Simulation summary

| Formula | Symmetry | System | Method | Calculated band gap [eV] |
|---|---|---|---|---|
| In2B2Sb3As | Cm | - | v2-sregTM | 0.00 |
| trigonal CoPt<sub>2</sub>Ni<sub>3</sub> | P-3m1 | (10-10)-oriented surface, film 4.6 angstroms in thickness | r²SCAN | 0.00 |